DFT-LDA predicts that Ti4RhCu (Cmmm, No. 65) has a density of states within about 0.2 eV of the Fermi level of 0.570 states/eV per atom. optB86b-vdW predicts that Y2ZrP3 (P-3m1) has a density of states within about 0.2 eV of the Fermi level of 0.290 states/eV per atom. GGA-PBEsol predicts that SrPtSn (P213, No. 198) (fixed SrPtGe cell) has a reflectance at 589 nm of 56.28 %, a refractive index at 589 nm of 2.691, an extinction coefficient at 589 nm of 3.316, a refractive index at 193 nm of 1.448 and an extinction coefficient at 193 nm of 1.492. GGA-PBEsol predicts that Fe7Ni (I4/mmm, No. 139) has a net moment of 2.2 μB per atom. rVV10 gives SbSe2 (C2/m, No. 12) a mean electron mass of 0.27 electron masses. CHGNet 0.3.0 (machine-learned potential) gives Ru4CoIr7 (C2, No. 5) a volume of 14 Å³ per atom. MS-B86bl gives CuMoF6 (R-3, No. 148) a net moment of 0.1 μB per atom. PBE0 gives zinc-blende mercury(II) oxide a calculated band gap of 0.0 eV. In experiments on HgO (Pnma), the band gap is 2.21 eV (300 K). GGA-PBEsol predicts that Cr5Fe3 (Cmmm, No. 65) (remark: without LO-TO splitting) has a top optical phonon of 343 cm⁻¹. DFT-LDA gives W2CrTe4Se2 (P3m1) (spins ferromagnetic) a density of states within about 0.4 eV of the Fermi level of 0.390 states/eV per atom, a spin polarisation near the Fermi level of 20.45 % and a largest spin moment on one atom of 2.136 μB. rev-vdW-DF2 gives Sn3Si5C6Ge2 (P3m1, No. 156) (+1.6% (0001) biaxial strain, out-of-plane dimension fixed) a density of states within about 0.4 eV of the Fermi level of 0.130 states/eV per atom, an energy relative to the unstrained cell of 6.259 meV/atom and a mean in-plane stress, positive in tension of 4.114 GPa. MS-B86bl gives Ta4CoRh (F-43m, No. 216) (remark: not the ground state; doubtful) a density of states within about 0.2 eV of the Fermi level of 0.558 states/eV per atom. PET-OMat-S (machine-learned potential) predicts that HfNi6Ge6 (P6/mmm, No. 191) has a lowest optical phonon at the zone centre (negative if imaginary) of -67.09 cm⁻¹. HISS predicts that Heusler FeCo2In has a calculated band gap of 0.0 eV. HSE predicts that SrPbHf2O6 (Pmma, No. 51) (ordered Pmma structure with 33% unlike-atom pairs) (remark: doubtful: it includes the strain energy of another functional's geometry) has an energy relative to the Imm2 order of 0.656 meV/atom. PET-MAD-S 1.6 (machine-learned potential) predicts that CsLiHgTe2 (I-4m2) has a shear modulus (Hill average) of 12.09 GPa, a Young's modulus (Hill average) of 29.99 GPa, an elastic constant C11 of 45.04 GPa, an elastic constant C12 of 3.75 GPa, an elastic constant C13 of 11.20 GPa and an elastic constant C33 of 31.46 GPa. vdW-DF2 gives Sc3InO (Pm-3m, No. 221) a Poisson's ratio (Hill average) of 0.262, a longitudinal speed of sound in a polycrystal of 5.717 km/s, a transverse speed of sound in a polycrystal of 3.245 km/s and an elastic Debye temperature of 404.9 K. rVV10 gives hexagonal Sb2Te (+1.5% strain applied along the [11-20] axis) a density of states within about 0.2 eV of the Fermi level of 0.062 states/eV per atom, an energy relative to the unstrained cell of 1.103 meV/atom and a uniaxial stress, positive in tension of 0.699 GPa. r²SCAN gives LaNi2S4 (I41/a, No. 88) (AFM, alternating (110) planes) a calculated band gap of 0.0 eV. SevenNet-0 (machine-learned potential) predicts that NdRh6Ge4 (P-6m2, No. 187) (P = 12 GPa) has a volume of 15 Å³ per atom. GW (G0W0@PBEsol) gives LaInS2 (R-3m, No. 166) (-3% isotropic strain within the (0001) plane) a calculated smallest direct gap of 2.603 eV. GGA-PBEsol gives Ti2Ta3Nb3 (Immm, No. 71) a volume of 17 Å³ per atom. PET-OMat-S (machine-learned potential) predicts that Sr3NbN3 (Cmcm, No. 63) (fixed Ca3NbN3 cell) has a shear modulus (Hill average) of 50.26 GPa, a Young's modulus (Hill average) of 132.7 GPa, a Poisson's ratio (Hill average) of 0.320, a longitudinal speed of sound in a polycrystal of 5.899 km/s, a transverse speed of sound in a polycrystal of 3.037 km/s and an elastic Debye temperature of 391.3 K. DFT-LDA predicts that TiMo3 (Fm-3m, No. 225) has a volume of 15 Å³ per atom.